Simulation summary

crystal; space group; system; method; result
Cu2ZnSiSe4; Pmn21; -; hybrid DFT (HSE06); enthalpy of formation -0.55 eV/atom
CsKAl2Si2; P4mm; -; DFT (r2SCAN); bulk modulus K 15 GPa
Sc3C2(115) slab; Fddd; -; DFT-PBEsol; WF 2.69 eV
LiGdCd10O8S4; P1; -; hybrid DFT (HSE06); theoretical energy gap 1.56 eV
Ti6C5H; C2/m; NM calculation; DFT (r2SCAN); average volume per atom 10.2 Å³ per atom
wurtzite BeTe; P63mc; -; r2SCANh; average volume per atom 22.6 Å³ per atom
Sr2IrO3; Immm; -; DFT (r2SCAN); enthalpy of formation -2.21 eV/atom
Ta3NbN4; P-62m; -; DFT (r2SCAN); average volume per atom 11.4 Å³ per atom